Computed values

InGa3Te4 (P63mc) by r2SCAN+rVV10 -> net moment 0.0 μB/atom
ZrOTe (P4/nmm) by r²SCAN -> net moment 0.0 μB/atom
PdTh (Pnma) by r²SCAN -> net moment 0.0 μB/atom
PtSrSi (P213) by r²SCAN -> net moment 0.0 μB/atom
Pb3B2O6 (C2/m) by r2SCAN+rVV10 -> net moment 0.0 μB/atom
NbGaI8 (C2/m) by r2SCAN+U -> net moment 0.0 μB/atom
ZrPb2S4 (Pbam) by r²SCAN -> net moment 0.0 μB/atom
ErTlS2 (R-3m) by r²SCAN (remark: 4f moments left out) -> net moment 0.0 μB/atom
CaSb3O6 (R-3) by r2SCAN+rVV10 -> net moment 0.0 μB/atom
GeBr2F2 (C2/c) by r2SCAN+rVV10 -> net moment 0.0 μB/atom
fcc tin by r2SCAN+rVV10 -> net moment 0.0 μB/atom
Gd3Cu3Sb4 (I-43d) by r²SCAN (remark: the magnetic order is undecided) -> net moment 0.7 μB/atom
Pd2Mg5 (P63/mmc) by r²SCAN -> net moment 0.0 μB/atom
Cs2ZnZrSe4 (Fddd) by r2SCAN+rVV10 -> net moment 0.0 μB/atom
Mn3Ga2O8 (C2/m) by r2SCAN+U -> net moment 0.0 μB/atom
Zr3N2 (R-3c) by vdW-DF-cx -> net moment 0.0 μB/atom